GGA-PBEsol predicts that the Au-In-Ga compound Au3In2Ga4 in P-3m1 has an E_form of -0.26 eV per atom.